Compound & Case & Theory & Remark & Result \\
\hline
hydroxylated m-HfO$_{2}$(-111) with 2.3 terminal and 2.3 bridging OH groups per nm² & band of the bend of OH bonded to Hf (one mode per cell) at the reacting site before the step O-H* + TaCl5 → O-TaCl4* + HCl, 1.3 nm² supercell & GGA-PBEsol & not checked against measurements; rough, from few k-points & IR intensity per cell summed over both in-plane directions 75 km/mol \\
β-Si$_{3}$N$_{4}$(0001) with surface densities of 6.0 nm⁻² for NH$_{2}$ and 6.0 nm⁻² for NH & band of the Si-N stretch of NH2 bonded to Hf and Si (the lower in wavenumber of 2 such; one mode per cell) at the reacting site after the step N-H* + N-Hf(NH2)3* → (N)2Hf(NH2)2* + NH3 (earlier: HfCl4 binds at N-H and loses Cl as HCl, then NH3 replaces the grafted group's Cl with NH2, releasing HCl (three times)), 1.5 nm² supercell & GGA-PBEsol & not checked against measurements; the product may have lower forms & IR band intensity per simulation cell (electric field along the surface normal) 29 km/mol \\
Ge(111):H with one H on every atop site & band of the bend of GeH bonded to three Ge (8 modes per cell) at the reacting site after the step Ge-H* + SiMe3(NMe2) → Ge-SiMe3* + HNMe2, 1.2 nm² supercell & GGA-PBEsol & not checked against measurements; the product may have lower forms & IR band intensity per simulation cell (electric field along the surface normal) 0.5 km/mol \\
low-cristobalite SiO$_{2}$(101) (single-silanol coverage: 4.9 nm⁻²) & band of the antisymmetric deformation of CH3 bonded to N (4 modes per cell) at the reacting site before the step O-Hf(C5H5)(NMe2)(OH)* + H2O → O-Hf(C5H5)(OH)2* + HNMe2 (earlier: HfCp(NMe2)3 binds at O-H and loses NMe2 as HNMe2, then H2O replaces the grafted group's NMe2 with OH, releasing HNMe2), 1.6 nm² supercell & rev-vdW-DF2 & not checked against measurements & IR band intensity per simulation cell (electric field along the surface normal) 5.6 km/mol \\
bare Ir(111) & band of the antisymmetric deformation of CH3 bonded to N (the lower in wavenumber of 2 such; 2 modes per cell) at the reacting site before the step SiMe3* → SiMe2* + Me* (earlier: SiMe3(NMe2) dissociates at its bond to NMe2), 1.0 nm² cell & GGA-PBEsol & not checked against measurements & IR band intensity per simulation cell (electric field along the surface normal) 0.4 km/mol \\
Si0.5Ge0.5(100)-(2×1), with one H on each dimer atom & band of the antisymmetric C-H stretch of CH2 bonded to C and N (one mode per cell) at the reacting site after the step Si-H* + Hf(NEtMe)4 → Si-Hf(NEtMe)3* + HNEtMe, 1.2 nm² cell & GGA-PBEsol & not checked against measurements; one random arrangement of the alloy; the product may have lower forms & IR band intensity per simulation cell (electric field along the surface normal) 16 km/mol \\
adsorbate-free W(110) & band of the bend of CH bonded to two C and W (mixed with the C-N stretch of NH bonded to C and two W; the 2nd highest in wavenumber of 7 such; 2 modes per cell) at the reacting site after the step aniline → NHPh* + H* (aniline dissociates at a bond to H), 1.1 nm² supercell & GGA-PBEsol & not checked against measurements; the product may have lower forms & IR band intensity per simulation cell (electric field along the surface normal) 0.2 km/mol \\
Ru(0001), with a quarter layer of O in hcp hollows (2×2) & band of the O-C stretch of CH3 bonded to O (one mode per cell) at the reacting site after the step MeOH → OMe* + H* (MeOH dissociates at a bond to H), 1.0 nm² supercell & GGA-PBEsol & not checked against measurements; the product may have lower forms & IR band intensity per simulation cell (electric field along the surface normal) 47 km/mol \\